With r²SCAN+rVV10, we obtain for C5H12Cl2N4OZn (P-1) a ∂Eg/∂p of -54.4 meV/GPa, a theoretical volume deformation potential of the band gap aV of 0.57 eV, a theoretical dE_g^dir/d ln V of 0.05 eV and a bulk modulus B of 10.4 GPa.